Simulation summary

1. SiF(a) + H(a) → HF(a) + Si(a) on Ir(100): RPBE//rev-vdW-DF2 energy barrier measured from the isolated adsorbed reactants 2.27 eV
2. surface step Si<sub>3</sub>H<sub>8</sub>* + F* → SiH<sub>3</sub>SiH<sub>2</sub>SiH<sub>2</sub>* + HF* on the Si/Ti-terminated (131) surface of C54 TiSi<sub>2</sub>, indexed with a < b < c: rev-vdW-DF2 (remark: this method missed its lab check; only an estimate, as no saddle converged; further bonds break past the saddle) energy barrier measured from the isolated adsorbed reactants 1.96 eV